Simulation summary

Compound & Space group & System & Method & Remark & Result \\
\hline
Sn₂GeSiO₈ & P2/m, No. 10 & - & GGA-PBE & - & bulk modulus 204 GPa \\
Al₄AsPSb₂ & Cm, No. 8 & - & revPBE+D3 & - & volume 25.5 Å³ per atom \\
indium aluminum sulfide InAlS₃ & R3c, No. 161 & neutral H interstitial (Hᵢ), 30-atom supercell, referenced to the pure elements & rSCAN & doubtful: it includes the strain energy of another functional's geometry & formation energy 1.69 eV \\
HfTi3N2 & Amm2 & - & GGA-PBEsol & - & volume 12.8 Å³ per atom \\
Sb4SeTe5 & C2/m & - & PBE0@PBE & doubtful: the step to a band edge, which was taken from another method's bands, may not hold here & computed smallest direct gap 0.209 eV \\
TiSiC₂ & Cm, No. 8 & substitutional As on the C site (As_{C}) (site 3 of 10), on 1 of 20 sublattice sites & revPBE & doubtful: it includes the strain energy of another functional's geometry & substitution energy 2.31 eV \\
SrAl₃Ga intermetallic & I4̄m2, No. 119 & - & PBEsol+D3(BJ) & doubtful: it includes the strain energy of another functional's geometry & energy of mixing from SrAl4 and SrGa4 in the I4/mmm structure 11.73 meV/atom \\
Ge₂BiSbTe₅ & Cm, No. 8 & - & GGA-PBEsol & - & volume 30.6 Å³ per atom \\